Compound, System, Theory, Remark, Result
H/GaN(0001), "neutral B atom on Ga's site, fractional H surface coverage 0.75, slab supercell with 1.05 nm² surface area per side", HSE06-D3(BJ)//r2SCAN+rVV10, r2SCAN+rVV10 missed its lab check, segregation energy from the fifth atomic layer to the top atomic layer (a covered site) (negative if favourable) -0.51 eV; segregation energy from the fifth atomic layer to the top atomic layer (a threefold site) (negative if favourable) -1.08 eV; energy of segregation to atomic layer 3 from atomic layer 5 (negative values favor segregation) -0.22 eV
H/GaN(0001), "neutral Al atom on Ga's site, fractional H surface coverage 0.75, slab supercell with 1.05 nm² surface area per side", HSE06-D3(BJ)//r2SCAN+rVV10, r2SCAN+rVV10 missed its lab check, segregation energy from the fifth atomic layer to the top atomic layer (a covered site) (negative if favourable) 0.59 eV; segregation energy from the fifth atomic layer to the top atomic layer (a threefold site) (negative if favourable) 0.34 eV; energy of segregation to atomic layer 3 from atomic layer 5 (negative values favor segregation) 0.00 eV
H-covered 2×2 GaN(0001) with adsorbed N adatoms, "neutral Ca atom on Ga's site, 1.05 nm² surface cell", r2SCAN+rVV10, this method missed its lab check; includes a rearrangement of the surface; other bonds change too; the polar slab has an unscreened field, segregation energy from the fifth atomic layer to the top atomic layer (a covered site) (negative if favourable) -1.43 eV
H/GaN(0001), "neutral Zn atom on Ga's site, fractional H surface coverage 0.75, slab supercell with 1.05 nm² surface area per side", rev-vdW-DF2//r2SCAN+rVV10, r2SCAN+rVV10 missed its lab check; the polar slab has an unscreened field, segregation energy from the fifth atomic layer to the top atomic layer (a covered site) (negative if favourable) 0.22 eV; segregation energy from the fifth atomic layer to the top atomic layer (a threefold site) (negative if favourable) -0.51 eV; energy of segregation to atomic layer 3 from atomic layer 5 (negative values favor segregation) -0.01 eV
H-covered 2×2 GaN(0001) with adsorbed N adatoms, "neutral Y atom on Ga's site, 1.05 nm² surface cell", ωB97M-V//r2SCAN+rVV10, r2SCAN+rVV10 missed its lab check, segregation energy from the fifth atomic layer to the top atomic layer (a covered site) (negative if favourable) 0.32 eV; segregation energy from the fifth atomic layer to the top atomic layer (a site that bears an adatom) (negative if favourable) -1.79 eV; energy of segregation to atomic layer 3 from atomic layer 5 (negative values favor segregation) -1.46 eV
H/GaN(0001), "neutral Sc atom on Ga's site, fractional H surface coverage 0.75, slab supercell with 1.05 nm² surface area per side", rev-vdW-DF2//r2SCAN+rVV10, r2SCAN+rVV10 missed its lab check, segregation energy from the fifth atomic layer to the top atomic layer (a covered site) (negative if favourable) 0.82 eV; segregation energy from the fifth atomic layer to the top atomic layer (a threefold site) (negative if favourable) -0.30 eV; energy of segregation to atomic layer 3 from atomic layer 5 (negative values favor segregation) 0.02 eV
H-covered AlN(0001)-2×2 with N adatoms, "neutral Y atom on Al's site, 1.00 nm² supercell", rev-vdW-DF2//r2SCAN+rVV10, r2SCAN+rVV10 missed its lab check, segregation energy from the fifth atomic layer to the top atomic layer (a covered site) (negative if favourable) -0.10 eV; segregation energy from the fifth atomic layer to the top atomic layer (a site that bears an adatom) (negative if favourable) -2.09 eV; segregation energy from the fifth atomic layer to the third atomic layer (negative if favourable) -1.76 eV
H-covered AlN(0001), "neutral In atom on Al's site, H on three top atoms in four, 1.00 nm² cell", rev-vdW-DF2//r2SCAN+rVV10, r2SCAN+rVV10 missed its lab check; includes a rearrangement of the surface, segregation energy from the fifth atomic layer to the top atomic layer (a covered site) (negative if favourable) -1.19 eV; segregation energy from the fifth atomic layer to the top atomic layer (a threefold site) (negative if favourable) -0.62 eV; segregation energy from the fifth atomic layer to the third atomic layer (negative if favourable) 0.02 eV